Simulation summary

| Compound | Symmetry | System | Theory | Remark | Binding energy Eb (positive values indicate an attractive interaction) [eV] |
|---|---|---|---|---|---|
| Cu | Fm-3m | Si-F pair (Si on Cu's site and F on Cu's site), 108-site supercell, 3.08 Å apart, on lattice sites 2.53 Å apart, sharing no host neighbours | RPBE on rescaled r2SCAN geometries | the same calculation in r2SCAN missed its lab check on indium's pairs in Cu and Ag | 0.099 |